{"compound": "amorphous oxide with a metal composition of In:Ga:Zn = 1:3:6", "system": "O atom (bonded to 2 Ga and 2 Zn; to 1 Ga and 2 Zn without the defect; 3.59 Å from the defect) at an O vacancy holding one H (charge -1; as H on metal; the missing O was bonded to 4 Zn; nearest metals Zn at 1.6 Å, Zn at 1.8 Å, Zn at 1.8 Å, Zn at 2.3 Å and Zn at 3.1 Å)", "method": "LAK on r²SCAN geometries", "remark": "such values missed their lab check; a learned potential made the glass; metals trap two of the electrons, and in HSE06 such forms are almost never as stable as charge +1", "nuclear quadrupole coupling constant C_Q of ¹⁷O [MHz]": -2.39}
{"compound": "amorphous oxide with a metal composition of In:Ga:Zn = 1:3:2", "system": "O atom (bonded to 1 In, 1 Ga and 2 Zn; 2.88 Å from the defect) at interstitial H (charge +1; as a hydroxyl; nearest metals Ga at 2.3 Å, Ga at 2.4 Å, Zn at 2.5 Å, Zn at 2.9 Å and Ga at 3.1 Å)", "method": "r2SCAN", "remark": "such values missed their lab check; a learned potential made the glass; includes a lasting rearrangement of the glass", "nuclear quadrupole coupling constant C_Q of ¹⁷O [MHz]": -1.45, "quadrupolar asymmetry parameter ηQ": 0.37}
{"compound": "amorphous oxide with a metal composition of In:Ga:Zn = 2:1:3", "system": "O atom (bonded to 3 In and 1 Zn; 3.18 Å from the defect) at an O vacancy holding one H (charge -1; as H on metal; the missing O was bonded to 2 In and 1 Ga; nearest metals Ga at 2.0 Å, In at 2.4 Å, In at 2.4 Å, Zn at 3.1 Å and Ga at 3.1 Å)", "method": "LAK on r²SCAN geometries", "remark": "such values missed their lab check; a learned potential made the glass; it may ionize in a larger cell; metals trap two of the electrons, and in HSE06 such forms are almost never as stable as charge +1; includes a lasting rearrangement of the glass", "nuclear quadrupole coupling constant C_Q of ¹⁷O [MHz]": -1.98}
{"compound": "amorphous oxide with a metal composition of In:Ga:Zn = 3:1:1", "system": "O atom (bonded to 2 In, 1 Ga and 1 Zn at 1.97 to 2.21 Å), defect-free, quenched sample 8", "method": "HSE06 on r²SCAN geometries", "remark": "such values missed their lab check; a learned potential made the glass", "nuclear quadrupole coupling constant C_Q of ¹⁷O [MHz]": -2.51}
{"compound": "amorphous oxide of Ga and Zn in the atomic ratio 5:1", "system": "O atom (neighbours Ga at 1.87 Å (which has 4 O), Ga at 1.88 Å (4 O), Ga at 1.91 Å (3 O); 2.73 Å from the defect) at interstitial H (charge -1; as H on metal; nearest metals Ga at 1.6 Å, Zn at 2.2 Å, Zn at 2.8 Å, Ga at 2.9 Å and Ga at 3.0 Å)", "method": "HSE06 on r²SCAN geometries", "remark": "such values missed their lab check; a learned potential made the glass; usually not the lowest form at this charge", "nuclear quadrupole coupling constant C_Q of ¹⁷O [MHz]": 6.27, "quadrupolar asymmetry parameter ηQ": 0.34}
{"compound": "amorphous oxide with a metal composition of In:Ga:Zn = 2:1:2", "system": "O atom (bonded to 1 In, 1 Ga and 2 Zn; 3.70 Å from the defect) at interstitial H (charge +1; as a hydroxyl; nearest metals Zn at 2.5 Å, In at 2.7 Å, Zn at 2.7 Å, In at 2.8 Å and In at 3.5 Å)", "method": "LAK on r²SCAN geometries", "remark": "such values missed their lab check; a learned potential made the glass; includes a lasting rearrangement of the glass", "nuclear quadrupole coupling constant C_Q of ¹⁷O [MHz]": -1.99}
{"compound": "amorphous In-Zn oxide (In:Zn = 1:3)", "system": "O atom (bonded to 2 In and 2 Zn; 3.87 Å from the defect) at interstitial H (charge +1; as a hydroxyl; nearest metals Zn at 2.2 Å, Zn at 2.5 Å, In at 2.7 Å, In at 2.8 Å and Zn at 2.8 Å)", "method": "LAK on r²SCAN geometries", "remark": "such values missed their lab check; a learned potential made the glass", "nuclear quadrupole coupling constant C_Q of ¹⁷O [MHz]": 3.37}
{"compound": "amorphous In-Ga-Zn oxide (In:Ga:Zn = 10:1:1)", "system": "O atom (neighbours In at 2.16 Å (which has 5 O), In at 2.18 Å (5 O), Zn at 2.22 Å (5 O), In at 2.29 Å (6 O); 2.15 Å from the defect) at an O vacancy (charge +2; the missing O was bonded to 2 In and 1 Zn; nearest metals Zn at 1.7 Å, In at 2.5 Å, In at 2.6 Å, In at 3.4 Å and In at 3.5 Å)", "method": "r2SCAN", "remark": "such values missed their lab check; a learned potential made the glass", "nuclear quadrupole coupling constant C_Q of ¹⁷O [MHz]": -2.89, "quadrupolar asymmetry parameter ηQ": 0.50}
{"compound": "amorphous In-Zn oxide (In:Zn = 1:1)", "system": "O atom (neighbours In at 2.11 Å (which has 5 O), In at 2.12 Å (6 O), In at 2.15 Å (4 O); 2.46 Å from the defect) at interstitial H (charge -1; as H on metal; nearest metals In at 1.9 Å, In at 2.0 Å, In at 2.6 Å, In at 3.2 Å and In at 3.5 Å)", "method": "LAK on r²SCAN geometries", "remark": "such values missed their lab check; a learned potential made the glass; usually not the lowest form at this charge", "nuclear quadrupole coupling constant C_Q of ¹⁷O [MHz]": 3.33, "quadrupolar asymmetry parameter ηQ": 0.36}
{"compound": "amorphous In-Ga-Zn oxide (In:Ga:Zn = 4:1:1)", "system": "O atom (bonded to 1 In, 1 Ga and 1 Zn; 3.75 Å from the defect) at an O vacancy (charge 0; the missing O was bonded to 2 In, 1 Ga and 1 Zn; nearest metals Zn at 1.7 Å, Ga at 1.7 Å, In at 2.4 Å, In at 2.4 Å and Ga at 3.3 Å)", "method": "r2SCAN", "remark": "such values missed their lab check; a learned potential made the glass", "nuclear quadrupole coupling constant C_Q of ¹⁷O [MHz]": 5.02, "quadrupolar asymmetry parameter ηQ": 0.43}
{"compound": "amorphous oxide of In and Ga in the atomic ratio 2:1", "system": "O atom (bonded to 2 In and 1 Ga; 3.60 Å from the defect) at an O vacancy (charge +2; the missing O was bonded to 3 Ga; nearest metals Ga at 2.2 Å, Ga at 2.5 Å, Ga at 2.6 Å, Ga at 2.8 Å and Ga at 3.1 Å)", "method": "HSE06 on r²SCAN geometries", "remark": "such values missed their lab check; a learned potential made the glass; the structure isn't a minimum in HSE06", "nuclear quadrupole coupling constant C_Q of ¹⁷O [MHz]": 5.24}
{"compound": "amorphous oxide with a metal composition of In:Ga:Zn = 1:1:2", "system": "O atom (bonded to 1 In, 1 Ga and 1 Zn; 3.07 Å from the defect) at an O vacancy (charge 0; the missing O was bonded to 1 In and 2 Zn; nearest metals Zn at 1.6 Å, Zn at 1.6 Å, In at 2.1 Å, Zn at 2.8 Å and In at 3.0 Å)", "method": "HSE06 on r²SCAN geometries", "remark": "such values missed their lab check; a learned potential made the glass", "nuclear quadrupole coupling constant C_Q of ¹⁷O [MHz]": 5.21}